Simulation summary

With HSE06 + SOC, we obtain for holes in CaTe2F10 (C2/c) a S at carrier concentration 1e+18 cm⁻³ and T = 900 K of 834 μV/K, a S at carrier concentration 1e+19 cm⁻³ and T = 900 K of 636 μV/K, a S at carrier concentration 1e+20 cm⁻³ and T = 900 K of 438 μV/K and a S at carrier concentration 1e+21 cm⁻³ and T = 900 K of 244 μV/K.

Calculations on SnZn$_2$SiAs$_4$ (I$\bar{4}$2m) with r2SCAN + SOC (remark: The undoped crystal's own electrons and holes change the coefficient by 10 μV/K or more up to 10¹⁹ per cm³ at 600 K and up to 10¹⁹ at 900 K, and the second set's often at heavier doping and lower temperature too. Those values, of which some even have their sign reversed, hang on the gap, and on giving electrons and holes the same relaxation time. r2SCAN usually makes a gap too narrow. HSE06 gives these bands a gap of 0.69 eV) yield a S$_{undoped}$(300 K) of -255 μV/K, a S$_{undoped}$(600 K) of -159 μV/K and a S$_{undoped}$(900 K) of -109 μV/K.

Calculations on BaSi$_7$P$_{10}$ (P1) with r2SCAN yield an index of refraction (polarization at polar angle 36° from z, azimuth 86° from x) of 3.133, an index of refraction (polarization at polar angle 89° from z, azimuth 177° from x) of 3.150 and an index of refraction (polarization at polar angle 54° from z, azimuth −93° from x) of 3.209.

With r2SCAN, we obtain for TiRb$_2$TeO$_6$ (R3) (at T = 300 K) a lattice thermal conductivity (k$_L$) of 3.1 W m⁻¹ K⁻¹, a κ$_{lat}$ without phonon-isotope scattering of 3.1 W m⁻¹ K⁻¹, a κ$_L$ at 100 nm grain size of 2.3 W m⁻¹ K⁻¹, a lattice contribution to the thermal diffusivity of 1.5 mm²/s, a volumetric specific heat at constant volume of 2.02 MJ/(m³ K) and a specific-heat-weighted anharmonic phonon linewidth in percent of frequency of 2.3.